Simulation summary

Task: estimate the PBEsol at r2SCAN's lattice result for Sc on Si's site next to interstitial C in 4H-SiC in P63mc (4H polytype, charge 0, Cs symmetry).
Answer: C–C bond length at the defect 1.312 Å